Crystal	Case	Functional	Remark	E(+1/0) − E_V, with E_V of GaN [eV]
Ga vacancy near the interface of Al2O3 on GaN(0001)	6.1 Å into the GaN from interface 1, the Ga face, (0001), of GaN against Al2O3, at a site bonded to 4 N	TASK	one site in one model; a metastable level in HSE06; a broken-symmetry spin state; the same calculation in HSE06 missed its lab check	0.04